Compound & Symmetry & System & Theory & Remark & Result \\
\hline
tetragonal LiCd2AlSe4 & I-4 & nickel substitutional on aluminum (Ni_Al), substitution level 1/5 & r2SCAN+rVV10 & - & cell spin magnetic moment 3 μB; maximum site-projected spin moment 1.532 μB \\
RuFeTe4 & P2/m & I substituting for Te (3-fold site), 1 in 16 & PBEsol & - & cell spin magnetic moment 0.996 μB; maximum site-projected spin moment 0.263 μB \\
ZrS3 & - & Cl substituting for S (3-fold site) in a sheet, 4.17% Cl & r2SCAN & doubtful & cell spin magnetic moment 0.333 μB; maximum site-projected spin moment 0.184 μB \\
rhombohedral LiLa2FeO6 & R-3 & titanium substitutional on iron (Ti_Fe), substitution level 1/4 & HISS & not the ground state; doubtful & cell spin magnetic moment 10 μB \\
monoclinic RbAuI4O12 & C2 & neutral gold on the iodine site (Au_I) (site 1 of 2), calculated in a cell of 36 atoms & r2SCAN & - & cell spin magnetic moment 2 μB; maximum site-projected spin moment 0.803 μB \\
orthorhombic W6PCl17 & Imm2 & neutral chlorine vacancy (V_Cl) (site 3 of 8), calculated in a cell of 24 atoms & r2SCAN & - & cell spin magnetic moment 1 μB; maximum site-projected spin moment 0.270 μB \\
cubic AgTlGeF6 & F-43m & neutral germanium on the silver site (Ge_Ag), calculated in a cell of 36 atoms & WC & - & cell spin magnetic moment 1 μB; maximum site-projected spin moment 0.263 μB \\
rhombohedral TiBi2FeO6 & R3 & neutral bismuth vacancy (V_Bi) (site 1 of 2), calculated in a cell of 30 atoms & r2SCAN+rVV10 & - & cell spin magnetic moment 15 μB; maximum site-projected spin moment 4.019 μB \\
tetragonal Ru2CoCu2Al5 & P4mm & neutral cobalt on the copper site (Co_Cu) (next to 8 Al, 5 Cu and 1 Ru), calculated in a cell of 40 atoms & r2SCAN+rVV10 & doubtful & cell spin magnetic moment 3.133 μB; maximum site-projected spin moment 1.097 μB \\
cubic MgTl2MnF6 & Fm-3m & sulfur substitutional on fluorine (S_F), substitution level 1/18 & SOGGA & doubtful: the moment doesn't fit the electron count, so bands are partly filled on this k-mesh & cell spin magnetic moment 14.81 μB; maximum site-projected spin moment 4.546 μB \\
Ca3NbN3 & Cmcm & O substituting for N (6-fold site), 1 in 12 & PBEsol & doubtful & cell spin magnetic moment 0.105 μB; maximum site-projected spin moment 0.014 μB \\
rhombohedral KSrBr3 & R-3 & selenium substitutional on bromine (Se_Br), with 4.17% selenium & r2SCAN & - & cell spin magnetic moment 1 μB; maximum site-projected spin moment 0.767 μB \\
monoclinic CaVO2 & C2/m & titanium substitutional on vanadium (Ti_V), substitution level 1/8 & HSE06 & doubtful & cell spin magnetic moment 1 μB \\
monoclinic BaYBSe4 & P21/m & chlorine substitutional on selenium (Cl_Se) (site 1 of 3), substitution level 1/16 & mBEEF & - & cell spin magnetic moment 0.999 μB; maximum site-projected spin moment 0.240 μB \\
rhombohedral AlB4P3As2 & R3m & germanium substitutional on phosphorus (Ge_P) (site 1 of 3), substitution level 1/12 & r2SCAN & doubtful & cell spin magnetic moment 0.317 μB; maximum site-projected spin moment 0.019 μB \\
Bi2Se2ClI & P3m1 & Ti substituting for Bi (6-fold site), 1 in 8 & LDA & - & cell spin magnetic moment 1.001 μB; maximum site-projected spin moment 0.822 μB \\
Sr2SbBr & R-3m & neutral Sb vacancy, 28-atom cell & PBEsol & doubtful & cell spin magnetic moment 0.245 μB; maximum site-projected spin moment 0.004 μB \\
Ti10Ga3As3 & P-62m & V substituting for Ti (next to 2 As, 3 Ga and 10 Ti), 1 in 20 & PBEsol & doubtful & cell spin magnetic moment 0.508 μB \\
rhombohedral Mg4Zn3O7 & R3m & nitrogen substitutional on oxygen (N_O) (site 5 of 7), with 14.3% nitrogen & r2SCAN & - & cell spin magnetic moment 0.975 μB; maximum site-projected spin moment 0.628 μB \\
cubic Cs4HF3 & Pm-3m & neutral cesium vacancy (V_Cs) (next to 6 F), calculated in a cell of 32 atoms & AM05 & doubtful: the run may have ended in a false, metastable or unconverged electronic or spin state & cell spin magnetic moment 0.037 μB; maximum site-projected spin moment 0.003 μB \\
tetragonal RbNaS & P4/nmm & zinc substitutional on sodium (Zn_Na), substitution level 1/8 & N12 & doubtful & cell spin magnetic moment 0.083 μB; maximum site-projected spin moment 0.004 μB \\
monoclinic AlSCl & P21/m & zinc substitutional on aluminum (Zn_Al), substitution level 1/8 & rVV10 & - & cell spin magnetic moment 1 μB; maximum site-projected spin moment 0.381 μB \\
cubic Fr2AgInCl6 & Fm-3m & oxygen substitutional on chlorine (O_Cl), substitution level 1/24 & r2SCANh & - & cell spin magnetic moment 1 μB \\
cubic Fe3As & Pm-3n & silicon substitutional on arsenic (Si_As), substitution level 1/8 & PBEsol & doubtful & cell spin magnetic moment 54.02 μB \\